DFT results

Crystal & Symmetry & Functional & Result \\
\hline
orthorhombic LaCdTiNbO$_{7}$ & Imma & PBEsol & density 6.05 g/cm³; energy above competing phases 9 meV/atom \\
monoclinic W$_{4}$Ni$_{5}$Pt$_{3}$ & P2 & r2SCAN & density 16.70 g/cm³; energy above competing phases 32 meV/atom; cohesive energy 6.17 eV/atom; states at Fermi level 0.57 per eV per atom \\